Computed values

1. silicon at the coincidence-site-lattice interface between copper (111) and tantalum-terminated rock-salt TaN(111), areal solute density 1/0.72 nm⁻², commensurate 13:9 surface cells, θ = 13.9°, ε(TaN) = -2.3%, -2.3%: RPBE (remark: not checked against measurements; an idealized interface, with no sites tried inside the TaN; the partner has distorted) E<sub>seg</sub>,min (from a bulk Cu substitutional site, negative if bound) -0.62 eV
2. fcc Cu Σ13 (320)[001] symmetric tilt grain boundary containing Ni, one impurity atom per 0.69 nm²: DFT (PBEsol) (remark: the same calculation in r2SCAN missed its lab check) E<sub>seg</sub>,min (from a bulk Cu substitutional site, negative if bound) 0.00 eV
3. Ru at the coherent interface of Cu(111) with two sheets of h-BN, substituting on the most compressed Cu site, one solute atom per 0.66 nm², matched at 1:1 surface cells, rotated by 0°, BN strained by 0.7% and 0.7%: r2SCAN+rVV10 (remark: not checked against measurements; an idealized interface, with no sites tried inside the BN) segregation energy from substitutional solution in bulk copper (negative when the solute is bound) 0.15 eV
4. interfacial Ag at coincident Cu(111)/Mo(110), interfacial solute density of one atom per 1.11 nm², 10:8 surface cells in coincidence at 5.3°, molybdenum layer strained by 0.3% and -1.7%: DFT (PBEsol) (remark: not checked against measurements; an idealized interface, with no sites tried inside the Mo) E<sub>seg</sub>,min (from a bulk Cu substitutional site, negative if bound) -0.09 eV
5. Ca at the Cu/β-Si<sub>3</sub>N<sub>4</sub> coincidence phase boundary, (111) plane of Cu against (0001) plane of β-Si<sub>3</sub>N<sub>4</sub>, areal solute density 1/0.50 nm⁻², commensurate 9:1 surface cells, θ = 0°, ε(Si<sub>3</sub>N<sub>4</sub>) = -0.3%, -0.3%: DFT (PBEsol) (remark: not checked against measurements; an idealized interface, with no sites tried inside the Si3N4) E<sub>seg</sub>,min (from a bulk Cu substitutional site, negative if bound) -2.11 eV
6. hafnium at the coincidence-lattice interface of copper (111) with the oxygen-terminated (0001) face of α-quartz SiO<sub>2</sub>, areal solute density 1/0.66 nm⁻², commensurate 4:1 surface cells, θ = 0°, ε(SiO<sub>2</sub>) = 2.8%, 2.8%: DFT (r2SCAN) (remark: not checked against measurements; an idealized interface, with no sites tried inside the SiO2; may depend strongly on the coverage) E<sub>seg</sub>,min (from a bulk Cu substitutional site, negative if bound) -4.29 eV
7. interfacial Ni at coincident Cu(111)/Ti(0001), interfacial solute density of one atom per 0.66 nm², 4:3 surface cells in coincidence at 30°, titanium layer strained by -0.6% and -0.6%: RPBE (remark: not checked against measurements; an idealized interface, with no sites tried inside the Ti) E<sub>seg</sub>,min (from a bulk Cu substitutional site, negative if bound) -0.27 eV